Computed values

| compound | space group | theory | result |
|---|---|---|---|
| Li₂GaRhO₄ | P2/m, monoclinic | DFT-r2SCAN | mean distance from the Ga site to its 6 nearest neighbours 2.003 Å |
| LuInC₃N₆ | R3, rhombohedral | DFT-PBEsol | mean electron effective mass 0.85 m_e |